Calculations on wurtzite AlN with Si on 6.25% of the cation sites and compensating vacancies on 2.08% of the cation sites ((0001) film at 0% biaxial strain, one quasi-random Al44Si3N48 cell) with DFT-LDA (remark: not checked against measurements) yield a clamped static relative permittivity perpendicular to the c axis of 8.25 and a static relative permittivity ε_r along c at constant strain of 9.75. Calculations on (Ca, Zr)-codoped w-AlN with Ca on 8.33% and Zr on 8.33% of cation sites ((0001) film at +1% biaxial strain, one quasi-random Al40Ca4Zr4N48 cell) with r2SCAN meta-GGA (remark: not checked against measurements) yield a clamped static relative permittivity perpendicular to the c axis of 9.20 and a static relative permittivity ε_r along c at constant strain of 11.64. Calculations on w-GaN:La with La at 16.7% of cation sites (stress-free, one quasi-random Ga40La8N48 cell) with DFT (PBEsol) (remark: not checked against measurements) yield a clamped static relative permittivity perpendicular to the c axis of 13.45 and a static relative permittivity ε_r along c at constant strain of 15.40. Calculations on (Zn, Sn)-codoped w-GaN with Zn on 4.17% and Sn on 4.17% of cation sites (stress-free, one quasi-random Ga44Zn2Sn2N48 cell) with DFT-LDA (remark: not checked against measurements) yield a clamped static relative permittivity perpendicular to the c axis of 10.01 and a static relative permittivity ε_r along c at constant strain of 11.07. With DFT (PBEsol), we obtain for w-Al0.75Sc0.25N:La with La at 16.7% of cation sites ((0001) film at -1% biaxial strain, one quasi-random Al28Sc12La8N48 cell) (remark: not checked against measurements) a clamped static relative permittivity perpendicular to the c axis of 13.48 and a static relative permittivity ε_r along c at constant strain of 16.57. Calculations on wurtzite GaN with Yb on 8.33% of the cation sites (stress-free, one quasi-random Ga44Yb4N48 cell) with DFT-LDA (remark: not checked against measurements) yield a clamped static relative permittivity perpendicular to the c axis of 10.06 and a static relative permittivity ε_r along c at constant strain of 11.39. Calculations on w-AlN:In with In at 8.33% of cation sites ((0001) film at -3% biaxial strain, one quasi-random Al44In4N48 cell) with DFT (PBEsol) (remark: not checked against measurements) yield a clamped static relative permittivity perpendicular to the c axis of 8.16 and a static relative permittivity ε_r along c at constant strain of 9.55. Calculations on wurtzite AlN with Sr on 12.5% of the cation sites and Sn on 12.5% of the cation sites (stress-free, one quasi-random Al36Sr6Sn6N48 cell) with r2SCAN meta-GGA yield a clamped static relative permittivity perpendicular to the c axis of 9.65 and a static relative permittivity ε_r along c at constant strain of 10.75. With r2SCAN meta-GGA, we obtain for wurtzite AlN with In on 33.3% of the cation sites (stress-free, one quasi-random Al32In16N48 cell) a clamped static relative permittivity perpendicular to the c axis of 9.13 and a static relative permittivity ε_r along c at constant strain of 10.49. With DFT-LDA, we obtain for (Be, Hf)-codoped w-AlN with Be on 12.5% and Hf on 12.5% of cation sites (stress-free, one quasi-random Al36Be6Hf6N48 cell) (remark: linear only in small fields) a clamped static relative permittivity perpendicular to the c axis of 9.60 and a static relative permittivity ε_r along c at constant strain of 14.29. Calculations on (B, Lu)-codoped w-AlN with B on 4.17% and Lu on 4.17% of cation sites (stress-free, one quasi-random Al44B2Lu2N48 cell) with DFT-LDA yield a clamped static relative permittivity perpendicular to the c axis of 8.55 and a static relative permittivity ε_r along c at constant strain of 9.94. With r2SCAN meta-GGA, we obtain for wurtzite AlN with Lu on 33.3% of the cation sites (stress-free, one quasi-random Al32Lu16N48 cell) a clamped static relative permittivity perpendicular to the c axis of 9.31 and a static relative permittivity ε_r along c at constant strain of 12.15. With DFT-LDA, we obtain for (Zn, Si)-codoped w-GaN with Zn on 8.33% and Si on 8.33% of cation sites ((0001) film at -2% biaxial strain, one quasi-random Ga40Zn4Si4N48 cell) (remark: not checked against measurements) a clamped static relative permittivity perpendicular to the c axis of 9.47 and a static relative permittivity ε_r along c at constant strain of 10.84. With r2SCAN+rVV10, we obtain for wurtzite AlN with Be on 6.25% of the cation sites and compensating vacancies on 2.08% of the N sites (stress-free, one quasi-random Al45Be3N47 cell) a clamped static relative permittivity perpendicular to the c axis of 7.95 and a static relative permittivity ε_r along c at constant strain of 9.36. With DFT-LDA, we obtain for wurtzite ZnO with Ca on 25% of the cation sites ((0001) film at -1% biaxial strain, one quasi-random Zn36Ca12O48 cell) (remark: not checked against measurements) a clamped static relative permittivity perpendicular to the c axis of 8.49 and a static relative permittivity ε_r along c at constant strain of 9.95. With DFT-LDA, we obtain for wurtzite AlN with Sc on 50% of the cation sites, with the dopants filling whole columns along c (stress-free, Al24Sc24N48 cell) a clamped static relative permittivity perpendicular to the c axis of 10.96 and a static relative permittivity ε_r along c at constant strain of 25.27.